La2MnFeO6 (space group P4/mmm), at 5 GPa
functional: DFT-HSE06
remark: doubtful
largest single-site spin moment (m_max): 3.851 Bohr magnetons

Y3GaN4 (space group R-3m)
functional: DFT-PBEsol
remark: doubtful: it includes the strain energy of another functional's geometry
formation energy from the elements: -1.38 eV/atom

CsKCdSe2 (space group P-4m2)
functional: DFT-r2SCAN
elastic modulus C13: 19.03 GPa
elastic modulus C33: 49.19 GPa
elastic modulus C44: 5.62 GPa
Hill-averaged Poisson ratio: 0.357
longitudinal wave velocity of the polycrystalline aggregate: 3.000 km/s
speed of sound (shear waves, polycrystal): 1.413 km/s

V4Cr2Co3O18 (space group P-1)
functional: PBE+U
net spin moment: 0.18 μB per atom

SbGa7PAs7 (space group Cm)
functional: MACE-MPA-0 (machine-learned potential)
remark: without LO-TO splitting
highest-frequency Γ mode without LO–TO splitting: 318 cm-1

S3Se3Sn2Ti, isolated sheet, uniaxial Δa/a0 = -1%, with a the shortest lattice vector
functional: WC
E_strain: 0.848 meV atom⁻¹
uniaxial stress (tension positive): -0.513 N/m

GaAl3N4 (space group P-43m), +1.6% biaxial strain in the (001) plane, other dimensions held
functional: DFT-PBEsol
minimum optical phonon frequency ω_min at the Γ point (imaginary modes negative): 240.4 cm-1
relative permittivity εr (electronic contribution, averaged over directions): 4.992
directionally averaged long-wavelength refractive index: 2.234
birefringence Δn (ne − no): 0.000

Cd2HgS3 (space group P3m1), biaxial ε∥ = +2%, (0001) plane
functional: DFT (LDA)
atomic volume: 25.0 Å^3/atom